Computed values

triclinic C₁₆H₁₄IN₃S₂ (space group P1, triclinic), under 3 GPa
functional: HSE06+D3(BJ)
remark: doubtful
hole effective mass m_h* harmonically averaged over directions: 6.685 mₑ

trigonal Ba₃As₂S₈ (space group P3̄m1, trigonal)
functional: DFT-r2SCAN
remark: doubtful
hole effective mass m_h* harmonically averaged over directions: 0.777 mₑ

monoclinic Pb₂Ti₄O₉F₂ (space group C2/m, monoclinic), +1% equibiaxial strain in (010)
functional: DFT-PBEsol
hole effective mass m_h* harmonically averaged over directions: 2.571 mₑ
strain energy E_s: 0.787 meV atom⁻¹
average of the two in-plane principal stresses (tension taken as positive): 1.698 GPa

rhombohedral AgSbSeS (space group R3m, rhombohedral)
functional: DFT-r2SCAN
remark: doubtful: the gap is so narrow that the bands may be inverted
hole effective mass m_h* harmonically averaged over directions: 0.238 mₑ

tetragonal AgAlZrSe₄ (space group I4̄, tetragonal)
functional: DFT-PBEsol
remark: doubtful
hole effective mass m_h* harmonically averaged over directions: 0.947 mₑ

orthorhombic N₂O (laughing gas) (space group Pnma, orthorhombic), under 4 GPa
functional: DFT (LDA)
remark: doubtful
hole effective mass m_h* harmonically averaged over directions: 4.457 mₑ

Pb2STe (space group R3m), +0.5% biaxial strain in the (0001) plane
functional: DFT-r2SCAN
remark: doubtful
hole effective mass m_h* harmonically averaged over directions: 0.169 mₑ

triclinic ordered Sr₂AsCl₀.₅Br₀.₅ (space group P1̄, triclinic)
functional: OFR2
hole effective mass m_h* harmonically averaged over directions: 0.373 mₑ

orthorhombic La₂WO₆ (space group Pmn2₁, orthorhombic), -2.25% equibiaxial strain in (001)
functional: TASK
remark: doubtful
hole effective mass m_h* harmonically averaged over directions: 2.509 mₑ

α-KrF2 (space group I4/mmm)
functional: HSE06+D3
remark: doubtful
hole effective mass m_h* harmonically averaged over directions: 4.168 mₑ

monoclinic As₂SeSBr₂ (space group Pm, monoclinic)
functional: TASK
hole effective mass m_h* harmonically averaged over directions: 1.144 mₑ

Ge2HfSiO8 (space group Pmmm), on the lattice of Ge2TiSiO8
functional: DFT-r2SCAN
hole effective mass m_h* harmonically averaged over directions: 1.669 mₑ
arithmetic mean of the Voigt and Reuss shear moduli: 122.5 GPa
Young's modulus (Voigt–Reuss–Hill average): 326.8 GPa
Poisson's ratio (Hill): 0.334
longitudinal sound speed in the polycrystalline material: 8.275 km/s
polycrystalline shear wave velocity: 4.132 km/s

β-silver aluminum oxide
functional: DFT-PBEsol
hole effective mass m_h* harmonically averaged over directions: 2.487 mₑ

triclinic Ag₂CuPO₄ (space group P1, triclinic)
functional: LAK
hole effective mass m_h* harmonically averaged over directions: 2.823 mₑ

triclinic Se₂S (space group P1, triclinic)
functional: HSE06+D3
remark: doubtful
hole effective mass m_h* harmonically averaged over directions: 1.359 mₑ

Cu2ZnGa2S5 (space group Cm), +2.4% biaxial strain in the (010) plane, other dimensions held
functional: DFT-PBEsol
remark: doubtful: the gap is so narrow that the bands may be inverted
hole effective mass m_h* harmonically averaged over directions: 0.714 mₑ

SiTe (space group Cmc21), +1.5% uniaxial strain along [001]
functional: TASK
hole effective mass m_h* harmonically averaged over directions: 0.677 mₑ

C7H8N2O2 (space group P-1)
functional: vdW-DF2
hole effective mass m_h* harmonically averaged over directions: 3.377 mₑ

rhombohedral BeMg₃S₂Se₂ (space group R3m, rhombohedral), (101̄0) plane strained biaxially by -2.25%, remaining dimensions unchanged
functional: TASK
hole effective mass m_h* harmonically averaged over directions: 0.701 mₑ

tetragonal zirconium dioxide, shear strain of +0.75% between the [100] and [001] directions
functional: DFT-HSE06
remark: doubtful
hole effective mass m_h* harmonically averaged over directions: 1.221 mₑ

C2H4N2Se2 (space group P21/c), on the lattice of C2H4N2S2
functional: r2SCAN+D3(BJ)
remark: doubtful
hole effective mass m_h* harmonically averaged over directions: 1.831 mₑ

trigonal CaCu₂Se₂ (space group P3̄m1, trigonal), constrained to the CaCu₂S₂ lattice
functional: v2-sregTM
hole effective mass m_h* harmonically averaged over directions: 0.328 mₑ

monoclinic FeNb₂S₆ (space group Cm, monoclinic)
functional: r2SCAN+D3(BJ)
remark: doubtful
hole effective mass m_h* harmonically averaged over directions: 2.462 mₑ

triclinic C₁₄H₂₆PdO₆ (space group P1̄, triclinic)
functional: HISS
remark: doubtful
hole effective mass m_h* harmonically averaged over directions: 5.320 mₑ

orthorhombic MgHgZnTe₃ (space group Imm2, orthorhombic)
functional: DFT-r2SCAN
hole effective mass m_h* harmonically averaged over directions: 0.243 mₑ

triclinic BiNbO₄ (bismuth niobate) (space group P1̄, triclinic)
functional: DFT-r2SCAN
remark: doubtful
hole effective mass m_h* harmonically averaged over directions: 1.303 mₑ

AlN (space group Fm-3m), -3% uniaxial strain along [110]
functional: rSCAN
hole effective mass m_h* harmonically averaged over directions: 0.577 mₑ
strain energy E_s: 14.76 meV atom⁻¹
σ_uniaxial (tensile > 0): -19.64 GPa

triclinic C₂₂H₈S₆ (space group P1̄, triclinic)
functional: rVV10
hole effective mass m_h* harmonically averaged over directions: 4.500 mₑ

K3BSb2 (space group C2/c)
functional: DFT-r2SCAN
hole effective mass m_h* harmonically averaged over directions: 0.670 mₑ

monoclinic Ba₃Bi₂P₄ (space group C2/c, monoclinic)
functional: DFT-PBEsol
hole effective mass m_h* harmonically averaged over directions: 0.502 mₑ

orthorhombic Ga₂AlN₂P (space group Imm2, orthorhombic)
functional: mBJ
hole effective mass m_h* harmonically averaged over directions: 0.523 mₑ
median photon energy of the optical transitions: 6.953 eV

rhombohedral ordered SrSi₀.₅Ge₀.₅H₆ (space group R3̄m, rhombohedral), -1.2% equibiaxial strain in (0001)
functional: SOGGA
remark: doubtful
hole effective mass m_h* harmonically averaged over directions: 0.607 mₑ